{"compound": "Ag7Al", "space_group": "P-1, #2", "method": "GGA-PBEsol", "density of states within about 0.4 eV of the Fermi energy [states/eV per atom]": 0.274}
{"compound": "Ca3HfZr2N6", "space_group": "C2/m, #12", "system": "point defect As_{N} (next to 3 Ca, 2 Hf and 1 Zr), 1 in 18", "method": "r2SCAN+D3(BJ)-ATM", "substitution energy E_sub [eV]": 3.56}